First-principles data

At the DFT (PBEsol) level, a neutral vacant nitrogen site (VN) (4-fold site) in PdNi3N (Cm, #8) (30 atoms/cell) (remark: doubtful: the average over energy may be far from the value at the Fermi level itself, and can even change the other way) shows a density of states within about 0.4 eV of the Fermi level of 1.315 states/eV per atom.
At the r2SCAN meta-GGA level, a neutral Ti vacancy (site 1 of 3) in Ti5MoCo4 (P4/mmm) (40-atom cell, from the pure elements) shows a formation energy of 2.39 eV.
According to DD-RSH-CAM, a tin-on-arsenic substitution (SnAs) (site 3 of 3) in Al6P2As3Sb (P3m1, #156) (1/9 substitution) has a calculated gap between filled and empty levels of 0.000 eV.
According to SevenNet-0 (machine-learned potential), CdSiN2 (Pna21, #33) has a volume of 12.2 Å³ per atom.
At the r2SCAN meta-GGA level, La2NiAgZn (P21/m, #11) shows a density of states within about 0.4 eV of the Fermi level of 0.738 states/eV per atom.
At the DFT (PBEsol) level, a neutral vacant zirconium site (VZr) (site 1 of 3) in ordered Hf0.5Zr1.5TaN3 (Cm, #8) (36 atoms/cell) shows a density of states within about 0.4 eV of the Fermi level of 0.275 states/eV per atom.
At the r2SCAN+D4 level, a neutral Bi vacancy in BaCuBiAs (P4/nmm) (32-atom cell, from the pure elements) (remark: doubtful) shows a formation energy of 0.64 eV.
At the HSE06 hybrid DFT level, the RbLiWO4 (100) surface (I-4, #82) (14.4 Å thick layer) shows a mean distance to the nearest neighbour of 1.943 Å, a distance between the film's outermost nuclei of 13.71 Å and a shortest distance between two atoms of 1.747 Å.
At the r2SCAN meta-GGA level, an antimony-on-phosphorus substitution (SbP) (4-fold site) in Ca2Pt7GaP3 (F222, #22) (1/12 substitution) shows a substitution energy of 1.69 eV.
According to PET-MAD-S 1.6 (machine-learned potential), a gallium-on-aluminum substitution (GaAl) in Zr3Ta2AlC2 (P3m1, #156) (1/4 substitution) has a substitution energy of -0.12 eV.
At the r2SCAN meta-GGA level, a copper-on-silver substitution (CuAg) in Mg3Ag2Ga9 (C2/m, #12) (1/4 substitution) shows a lattice constant a of 12.78 Å, a lattice constant b of 9.673 Å, a lattice constant c of 4.241 Å, a mean distance from the doped site to its 11 nearest neighbours of 2.780 Å and a change in volume per atom of -1.740 %.
At the r2SCAN meta-GGA level, a platinum-on-silver substitution (PtAg) in La3Rh2Ag2Ge4 (Immm, #71) (1/6 substitution) shows a substitution energy of -1.78 eV.
According to HSE06 hybrid DFT, the SrGa2Al (010) surface (Pnma, #62) (10.4 Å thick layer) has a calculated band gap of 0.00 eV.
According to DFT-LDA, a free-standing 2D crystal of CoSe (R-3m, #166) (4-layer) has a cleavage energy of 0.22 J/m².
According to HSEsol, the Ga5NPAs3 (010) surface (Cm, #8) (3.8 Å thick layer) has an electron affinity of 3.26 eV.
At the r2SCAN meta-GGA level, IrPdCo2Si2 (P4mm) shows a density of states within about 0.4 eV of the Fermi level of 0.635 states/eV per atom, a spin polarisation near the Fermi level of -57.07 %, a shear modulus (Hill average) of 69.76 GPa, a Young's modulus (Hill average) of 189.3 GPa, an elastic constant C11 of 289.6 GPa and an elastic constant C12 of 172.7 GPa.
At the HSE12s level, the monoclinic wolframite ScNbO4 (110) surface (3.7 Å thick layer) shows an electron affinity of 3.09 eV.
According to DFT (PBEsol), Pt2Pd8Sn (C2/m, #12) has a volume of 15.0 Å³ per atom.
At the DFT-LDA level, the (001) surface of SrFeN2 (P21/c) (12.3 Å film) (remark: doubtful: it includes the strain energy of another functional's geometry) shows a surface energy of 1.26 J/m².
According to PBEsol+DMFT, the FeRhS4 (010) surface (P21/c, #14) (8.2 Å thick layer) has a largest lasting moment of a d shell in the paramagnet of 0.397 μB, a largest instantaneous moment of a d shell of 1.574 μB and a mass enhancement of the quasiparticles of 1.548.
At the r2SCAN meta-GGA level, a palladium-on-copper substitution (PdCu) in 2H-CuAlO2 (1/8 substitution) shows a net spin moment of the cell of 1 μB and a largest spin moment on one atom of 0.349 μB.
At the HSE06 hybrid DFT level, the (10-10) surface of TaAu5 (P-62m) (4.3 Å film) shows a density of states within about 0.2 eV of the Fermi level of 0.642 states/eV per atom.
At the r2SCAN+SOC level, Pt3S3TeSe2 (Cm, #8) (remark: doubtful: it includes the strain energy of another functional's geometry) shows a formation energy of -0.42 eV per atom.
According to HSE06 hybrid DFT, a neutral vacant tantalum site (VTa) (site 1 of 2) in HfTa2Nb3C6 (P3m1, #156) (48-atom cell, chemical potentials of the pure elements) (remark: doubtful: it includes the strain energy of another functional's geometry) has a formation energy of 6.21 eV.